According to r2SCAN meta-GGA, hexagonal KAs4O6Br (P6/mmm) has an electronic dielectric permittivity εel (r2SCAN meta-GGA) of 3.75.